Simulation summary

4H-silicon carbide, Sc-Be pair (Sc_Si–Be_Si), 4H polytype, charge 0, spin 1/2, on the quasi-cubic site of Si and the quasi-cubic site of Si, about C1 symmetry, nucleus: C with 4 Si at 1.87 to 1.89 Å, 3.62 Å from the atom with the most spin
functional: PBEsol on HSE06 geometries
isotropic HFCC for ¹³C: 7.65 MHz
dipolar ¹³C hyperfine coupling constant T (A∥ = a_iso + 2T): 2.69 MHz
net unpaired spin inside the atomic Voronoi polyhedron: 0.025 electrons

C (Fd-3m), Ru on C's site, charge +1, spin 1/2, about D2d symmetry, nucleus: C with 4 C at 1.51 to 1.56 Å, 2.58 Å from the atom with the most spin, mean of 8 alike
functional: DD-PBE0 on HSE06 geometries
isotropic HFCC for ¹³C: 6.98 MHz
dipolar ¹³C hyperfine coupling constant T (A∥ = a_iso + 2T): 1.47 MHz
net unpaired spin inside the atomic Voronoi polyhedron: 0.006 electrons